First-principles data

According to DFT-r2SCAN, GaLa₂Ni₄Sn₃ (P-4m2) has a quadrupole coupling size (Ga) of 16.1 MHz and a highest NQR line (Ga) of 8.05 MHz.
At the DFT-r2SCAN level, Cu2ZnF8 (P21/c) shows a quadrupole coupling size (Zn) of 5.71 MHz and a highest NQR line (Zn) of 1.55 MHz.
According to r2SCAN+U, Na3TiV2O6 (C2/m) has a quadrupole coupling size (V) of 5.25 MHz and a highest NQR line (V) of 1.12 MHz.
At the DFT-r2SCAN level, B₂Pt₈Zn (C2/m) shows a quadrupole coupling size (B) of 0.583 MHz and a highest NQR line (B) of 0.315 MHz.
At the DFT-r2SCAN level, GeLuPt (Pnma) shows a quadrupole coupling size (Ge) of 31.9 MHz and a highest NQR line (Ge) of 5.30 MHz.
According to DFT-r2SCAN, Cs₂KCmF₆ (P-1) has a quadrupole coupling size (K) of 0.301 MHz and a highest NQR line (K) of 0.152 MHz.
According to DFT-r2SCAN, Sr3MgGe2 (Ibam) has a quadrupole coupling size (Ge) of 30.3 MHz and a highest NQR line (Ge) of 4.75 MHz.
According to r2SCAN+U, AsCo₂NiO₆ (R3) has a quadrupole coupling size (As) of 10.6 MHz and a highest NQR line (As) of 5.32 MHz.
According to r2SCAN+U, K2Cu2OsO6 (R-3m) has a quadrupole coupling size (Cu) of 57.9 MHz, a highest NQR line (Cu) of 29.0 MHz, a field gradient Vzz (O) of 5.84 ×10²¹ V/m², a field gradient's asymmetry (O) of 0.01, a quadrupole coupling size (O) of 3.62 MHz and a highest NQR line (O) of 1.08 MHz.
At the r2SCAN+rVV10 level, La₂PSb (R-3m) shows a quadrupole coupling size (Sb) of 2.68 MHz, a highest NQR line (Sb) of 0.803 MHz, a field gradient Vzz (P) of -0.31 ×10²¹ V/m² and a field gradient's asymmetry (P) of 0.00.
At the r2SCAN+U level, MnCrO₄ (manganese chromate) (P2/c) shows a quadrupole coupling size (Cr) of 21.2 MHz and a highest NQR line (Cr) of 10.8 MHz.
According to DFT-r2SCAN, ErK₃O₆Sb₂ (P-3m1) has a quadrupole coupling size (O) of 4.70 MHz and a highest NQR line (O) of 1.40 MHz.
According to DFT-r2SCAN, HfNb₂Ta (P4/mmm) has a quadrupole coupling size (Ta) of 641 MHz, a highest NQR line (Ta) of 137 MHz, a field gradient Vzz (Nb) of 0.58 ×10²¹ V/m², a field gradient's asymmetry (Nb) of 0.00, a quadrupole coupling size (Nb) of 4.49 MHz and a highest NQR line (Nb) of 0.748 MHz.
According to DFT-r2SCAN, KLiO₅Si₂ (P2₁) has a quadrupole coupling size (Li) of 0.194 MHz and a highest NQR line (Li) of 0.103 MHz.
At the DFT-r2SCAN level, Ca₃Cu₂Mn₂Sb₄ (P-3m1) shows a quadrupole coupling size (Cu) of 35.7 MHz and a highest NQR line (Cu) of 17.8 MHz.
According to DFT-r2SCAN, ilmenite-type zinc metagermanate has a quadrupole coupling size (Ge) of 8.63 MHz, a highest NQR line (Ge) of 1.44 MHz, a field gradient Vzz (O) of -7.36 ×10²¹ V/m², a field gradient's asymmetry (O) of 0.42, a quadrupole coupling size (O) of 4.55 MHz and a highest NQR line (O) of 1.32 MHz.
According to r2SCAN+rVV10, Bi₃K₃PuS₈ (R-3m) has a quadrupole coupling size (Bi) of 52.1 MHz and a highest NQR line (Bi) of 8.02 MHz.
At the DFT-r2SCAN level, Ga₂Ir₂MnNiTi₂ (P-4m2) shows a quadrupole coupling size (Mn) of 14.6 MHz, a highest NQR line (Mn) of 4.37 MHz, a field gradient Vzz (Ni) of -2.59 ×10²¹ V/m², a field gradient's asymmetry (Ni) of 0.00, a quadrupole coupling size (Ni) of 10.1 MHz and a highest NQR line (Ni) of 5.07 MHz.
At the DFT-r2SCAN level, GaLaNi₃Pd (P2/m) shows a quadrupole coupling size (Pd) of 178 MHz, a highest NQR line (Pd) of 48.7 MHz, a field gradient Vzz (Ga) of 7.26 ×10²¹ V/m², a field gradient's asymmetry (Ga) of 0.49, a quadrupole coupling size (Ga) of 30.0 MHz and a highest NQR line (Ga) of 15.6 MHz.
According to DFT-r2SCAN, CoGa₃Sc₃Si₂ (P-62m) has a quadrupole coupling size (Co) of 43.4 MHz, a highest NQR line (Co) of 9.30 MHz, a field gradient Vzz (Ga) of -7.67 ×10²¹ V/m², a field gradient's asymmetry (Ga) of 0.14, a quadrupole coupling size (Ga) of 31.7 MHz and a highest NQR line (Ga) of 15.9 MHz.
At the r2SCAN+rVV10 level, C11H14N2OS (P-1) shows a quadrupole coupling size (S) of 34.0 MHz and a highest NQR line (S) of 18.5 MHz.
According to DFT-r2SCAN, K₂GeO₃ (potassium metagermanate) (Cmc2₁) has a quadrupole coupling size (Ge) of 56.8 MHz and a highest NQR line (Ge) of 9.14 MHz.
At the r2SCAN+rVV10 level, BiRb₂ScTe₄ (P2/m) shows a quadrupole coupling size (Sc) of 2.65 MHz and a highest NQR line (Sc) of 0.515 MHz.
According to DFT-r2SCAN, Hf₂LiNa₃O₆ (C2/m) has a quadrupole coupling size (Hf) of 827 MHz and a highest NQR line (Hf) of 177 MHz.